First-principles data

According to MACE-MPA-0 (machine-learned potential), FePt3Co2 in Pmmm has a formation energy from the elements of -0.14 eV per atom.
At the PBE level, MgZnO2 in P3m1 (+2.4% biaxial strain in the (0001) plane) shows an average volume per atom of 12.5 Å³/atom.